Calculated properties

Task: estimate the LDA result for cubic ZnS (ε_[110] = +2%, uniaxial).
Answer: strain-induced change in total energy 2.134 meV/atom and uniaxial stress (+ tensile, − compressive) 2.027 GPa

Task: estimate the vdW-DF2 result for Rb2AsOF5 in I4mm, #107 (+1% (110) biaxial strain).
Answer: strain-induced change in total energy 0.073 meV/atom and average of the two in-plane principal stresses (tension taken as positive) 0.271 GPa

Task: estimate the PET-OMat-S (machine-learned potential) result for monoclinic Ga2S3 in Cc (-0.5% uniaxial strain along [010]).
Answer: strain-induced change in total energy 0.081 meV/atom and uniaxial stress (+ tensile, − compressive) -0.215 GPa

Task: estimate the CHGNet 0.3.0 (machine-learned potential) result for Cr2Mn in Cmcm, #63 (-1.6% (010) biaxial strain).
Answer: strain-induced change in total energy 3.483 meV/atom and average of the two in-plane principal stresses (tension taken as positive) -3.160 GPa

Q: What does PET-MAD-S 1.6 (machine-learned potential) give for Rb2NaInF6 in I4/m, #87 (+1.2% (110) biaxial strain) (remark: doubtful)?
A: The strain-induced change in total energy is 1.309 meV/atom and the average of the two in-plane principal stresses (tension taken as positive) is 1.040 GPa.

Task: estimate the LDA result for CsK2TlCl4 in P2/m (+0.8% biaxial strain in the (001) plane).
Answer: strain-induced change in total energy 0.198 meV/atom and average of the two in-plane principal stresses (tension taken as positive) 0.166 GPa

Q: What does r²SCAN give for Sc6AlN7 in Immm (+1.6% biaxial strain in the (001) plane, other dimensions held) (remark: doubtful: two programs disagree under PBEsol)?
A: The strain-induced change in total energy is 9.318 meV/atom.

Task: estimate the PBEsol result for zinc-blende AlN (-3% strain along [110], no Poisson relaxation).
Answer: strain-induced change in total energy 12.55 meV/atom and uniaxial stress (+ tensile, − compressive) -12.98 GPa

Task: estimate the optB88-vdW result for TaTe4 in P4/mcc, #124 (+1.6% strain along [001], no Poisson relaxation).
Answer: strain-induced change in total energy 2.427 meV/atom and uniaxial stress (+ tensile, − compressive) 1.542 GPa

Q: What does PBEsol give for MgZnSe2 in R3m, #160 (-1.5% (0001) biaxial strain)?
A: The strain-induced change in total energy is 3.697 meV/atom and the average of the two in-plane principal stresses (tension taken as positive) is -1.594 GPa.

Q: What does LDA give for SiC in P-6m2, #187 (ε_[11-20] = +0.5%, uniaxial)?
A: The strain-induced change in total energy is 0.477 meV/atom and the uniaxial stress (+ tensile, − compressive) is 2.377 GPa.

Q: What does LDA give for Cs2MgH4 in I4/mmm, #139 (+1.6% strain along [100], no Poisson relaxation)?
A: The strain-induced change in total energy is 0.485 meV/atom and the uniaxial stress (+ tensile, − compressive) is 0.682 GPa.

Q: What does r²SCAN give for wurtzite ZnSe in P6_3mc, #186 (ε_[11-20] = +1%, uniaxial)?
A: The strain-induced change in total energy is 0.561 meV/atom and the uniaxial stress (+ tensile, − compressive) is 0.786 GPa.

Task: estimate the TM result for GaAlB2N4 in Cm, #8 (-0.8% (100) biaxial strain).
Answer: strain-induced change in total energy 2.068 meV/atom and average of the two in-plane principal stresses (tension taken as positive) -4.779 GPa

Task: estimate the EAM (force field) result for β1-Cu3Al (+1.5% strain along [111], no Poisson relaxation).
Answer: strain-induced change in total energy 2.260 meV/atom and uniaxial stress (+ tensile, − compressive) 3.706 GPa

Q: What does LDA give for In4GaSb5 in Imm2, #44 (+1.2% (001) biaxial strain)?
A: The strain-induced change in total energy is 1.821 meV/atom and the average of the two in-plane principal stresses (tension taken as positive) is 0.758 GPa.

Q: What does r²SCAN give for SrCaGe2Se4 in P2/m, #10 (-2.4% (001) biaxial strain)?
A: The strain-induced change in total energy is 8.390 meV/atom and the average of the two in-plane principal stresses (tension taken as positive) is -2.243 GPa.

Q: What does r²SCAN give for CrB-type YGe (ε_[100] = -2.4%, uniaxial) (remark: doubtful)?
A: The strain-induced change in total energy is 5.027 meV/atom.

Task: estimate the PBEsol result for SrTa2S5O in Cm, #8 (+2% strain along [001], no Poisson relaxation).
Answer: strain-induced change in total energy 1.290 meV/atom and uniaxial stress (+ tensile, − compressive) 0.948 GPa

Task: estimate the PET-OMat-S (machine-learned potential) result for Cd3Zn2Se2Te3 in Imm2 (-1% biaxial strain in the (010) plane).
Answer: strain-induced change in total energy 1.443 meV/atom and average of the two in-plane principal stresses (tension taken as positive) -0.739 GPa

Q: What does r2SCAN+D3(BJ) give for Ga3AlNAs3 in Pm, #6 (+1% (001) biaxial strain)?
A: The strain-induced change in total energy is 2.279 meV/atom and the average of the two in-plane principal stresses (tension taken as positive) is 1.906 GPa.

Q: What does PET-OMAD-S (machine-learned potential) give for Cu2CdGeS2Se2 in Fmm2, #42 (-3.6% equibiaxial strain in (001), other strain components zero)?
A: The strain-induced change in total energy is 28.99 meV/atom and the average of the two in-plane principal stresses (tension taken as positive) is -6.720 GPa.

Task: estimate the r2SCAN+rVV10 result for Sc3NiCu2 in Cmmm (-1.5% biaxial strain in the (001) plane) (remark: doubtful).
Answer: strain-induced change in total energy 3.164 meV/atom

Q: What does PET-OMAD-S+D3(BJ) (machine-learned potential) give for Sr2TaNbF14 in Pm (+1.5% biaxial strain in the (001) plane, other dimensions held)?
A: The strain-induced change in total energy is 2.264 meV/atom and the average of the two in-plane principal stresses (tension taken as positive) is 1.782 GPa.

Q: What does MACE-MPA-0 (machine-learned potential) give for MoSi2-type Au2Al in I4/mmm (+0.5% biaxial strain in the (001) plane)?
A: The strain-induced change in total energy is 0.209 meV/atom and the average of the two in-plane principal stresses (tension taken as positive) is 0.407 GPa.

Q: What does r²SCAN give for GeSe2O6 in P2_1/c, #14 (+0.5% (100) biaxial strain)?
A: The strain-induced change in total energy is 0.174 meV/atom and the average of the two in-plane principal stresses (tension taken as positive) is 0.391 GPa.

Task: estimate the r²SCAN result for tetragonal perovskite PbTiO3 (ε_[110] = +0.75%, uniaxial).
Answer: strain-induced change in total energy 0.447 meV/atom and uniaxial stress (+ tensile, − compressive) 1.072 GPa

Q: What does HSE06 give for CeScSi in I4/mmm, #139 (-3% equibiaxial strain in (001), other strain components zero) (remark: doubtful)?
A: The strain-induced change in total energy is 26.00 meV/atom and the average of the two in-plane principal stresses (tension taken as positive) is -5.888 GPa.

Task: estimate the GFN1-xTB (tight binding) result for GeSn9 in R3m, #160 (+3% (0001) biaxial strain).
Answer: strain-induced change in total energy 17.38 meV/atom and average of the two in-plane principal stresses (tension taken as positive) 2.716 GPa

Task: estimate the OFR2 result for B1 InAs (-4.5% strain along [110], no Poisson relaxation) (remark: doubtful).
Answer: strain-induced change in total energy 19.79 meV/atom

Q: What does PET-MAD-S 1.6 (machine-learned potential) give for Al3PAs2 in I-4m2, #119 (+1% (001) biaxial strain)?
A: The strain-induced change in total energy is 1.499 meV/atom and the average of the two in-plane principal stresses (tension taken as positive) is 1.076 GPa.

Task: estimate the PBEsol result for rhombohedral LaFeO3 (ε_[0001] = -2%, uniaxial) (remark: doubtful).
Answer: strain-induced change in total energy 3.049 meV/atom and uniaxial stress (+ tensile, − compressive) -4.339 GPa